Calculated properties

At the PBEsol level, WHf2TiO8 (C222) shows a DOS within ~0.4 eV of E_F of 0.410 states/eV per atom, a spin polarization near E_F of 54.59 %, a maximum atom-resolved spin moment of 0.940 Bohr magnetons and a formation energy referenced to the C222 phases of WTi3O8 and WHf3O8 of -21.62 meV atom⁻¹.
At the PBEsol level, Sn replacing Bi (Sn_Bi) in InBi (P4/nmm, no. 129) (dopant: Sn, 25%) shows a DOS within ~0.4 eV of E_F of 0.442 states/eV per atom.
At the PBEsol level, WMo6C7 (P-6m2, no. 187) shows a DOS within ~0.4 eV of E_F of 0.214 states/eV per atom.
According to r²SCAN+D3(BJ), TiPtSe2Te2 (P-3m1, no. 164) has a DOS within ~0.4 eV of E_F of 0.477 states/eV per atom, a spin polarization near E_F of 33.44 % and a maximum atom-resolved spin moment of 0.262 Bohr magnetons.